Computed values

YFe2GaC (space group Cmcm, no. 63), (100)-oriented surface; DFT (r2SCAN); workfunction 3.88 eV
orthorhombic LaTaO4; hybrid DFT (HSE06); calculated band gap E_g 4.94 eV